DFT results

Within LAK on r2SCAN geometries, an O atom (bonded to 2 In, 1 Ga and 1 Zn; 3.96 Å from the defect) at interstitial H (charge -1; as a hydroxyl; nearest metals Zn at 2.5 Å, In at 2.7 Å, In at 2.7 Å, Zn at 3.1 Å and In at 3.3 Å) in low-density a-InGaZnO₄ model with ρ = 5.24 g·cm⁻³ (remark: such values missed their lab check; a learned potential made the glass; it may ionize in a larger cell; metals trap two of the electrons, and in HSE06 such forms are almost never as stable as charge +1; includes a lasting rearrangement of the glass) is found to have a ¹⁷O NMR quadrupolar coupling parameter C_Q of -1.69 MHz.